{"compound": "W2TiSiC4", "space_group": "No. 156", "method": "r²SCAN", "density of states within about 0.2 eV of the Fermi level [states/eV per atom]": 0.463}
{"compound": "CsKPdH4", "space_group": "No. 119", "system": "(100) slab, film thickness 6.1 Å", "method": "AM05", "remark": "doubtful: it includes the strain energy of another functional's geometry", "surface energy [J/m²]": 0.13}
{"compound": "CaRuO4", "space_group": "No. 80", "system": "neutral point defect O_i, 24-atom simulation cell", "method": "revM06", "computed widest gap near the Fermi level [eV]": 3.492, "computed gap between filled and empty levels [eV]": 3.492, "net spin moment of the cell [μB]": 0.000, "largest spin moment on one atom [μB]": 1.278}
{"compound": "Zr4FeNiAs2", "space_group": "No. 6", "method": "AM05", "density of states within about 0.4 eV of the Fermi level [states/eV per atom]": 0.797}
{"compound": "KAlC2O6", "space_group": "No. 148", "system": "point defect N_O, doped with 4.17% nitrogen", "method": "GGA-PBEsol", "computed gap between filled and empty levels [eV]": 1.535}
{"compound": "CrAl3", "system": "(0001)-oriented film, thickness: approx. 9 Å", "method": "PBEsol+SOC", "magnetic moment [μB per atom]": 0.44}
{"compound": "SnZrCl6", "space_group": "No. 148", "system": "point defect Ge_Sn, sublattice concentration 1/4", "method": "HSE", "remark": "doubtful: the cells may differ in a second way, such as a distortion that only some of them made, so their differences needn't come from the stated change", "lattice constant a [Å]": 6.766, "lattice constant c [Å]": 18.52, "change in volume per atom [%]": 4.862}
{"compound": "Sc5HfZn6", "system": "(010)-oriented film, thickness ≈ 14 Å, indexed as {110} in the underlying cubic cell, Lu substituted for the outermost Sc", "method": "vdW-DF", "density of states within about 0.2 eV of the Fermi level [states/eV per atom]": 1.018}
{"compound": "InGaAl2P4", "space_group": "No. 121", "system": "(100) slab, film thickness 11.1 Å", "method": "MACE-MPA-0 (machine-learned potential)", "surface energy [J/m²]": 1.01}
{"compound": "L12 FePd3", "system": "point defect Re_Pd, sublattice concentration 1/24", "method": "GGA-PBEsol", "remark": "doubtful", "substitution energy [eV]": 1.00}
{"compound": "KNa2LaCl6", "space_group": "No. 146", "system": "point defect Mg_Na (site 1 of 2), sublattice concentration 1/6", "method": "r²SCAN", "net spin moment of the cell [μB]": 1, "largest spin moment on one atom [μB]": 0.414}
{"compound": "MoWCoNi2Si4", "space_group": "No. 8", "method": "vdW-DF2", "density of states within about 0.4 eV of the Fermi level [states/eV per atom]": 0.600, "energy of mixing from W2CoNi2Si4 and Mo2CoNi2Si4 in the Imm2 structure [meV/atom]": 0.425}
{"compound": "BaZnGa", "space_group": "P63/mmc", "system": "Ca substituting for Ba, 1 in 8", "method": "GGA-PBEsol", "substitution energy [eV]": 0.03}
{"compound": "GeSeTe", "space_group": "P21/m", "system": "sheet, 1 layer", "method": "DFT-LDA", "remark": "doubtful: it includes the strain energy of another functional's geometry", "formation energy [eV per atom]": 0.02}
{"compound": "GeSi3", "space_group": "No. 115", "system": "point defect Co_Si (site 3 of 4), sublattice concentration 1/24", "method": "HSE", "computed gap between filled and empty levels [eV]": 0.000, "net spin moment of the cell [μB]": 1, "largest spin moment on one atom [μB]": 1.506}
{"compound": "Fe7Ir", "space_group": "P4/mmm", "method": "PBEsol+DMFT", "largest lasting moment of a d shell in the paramagnet [μB]": 2.031, "largest instantaneous moment of a d shell [μB]": 2.466}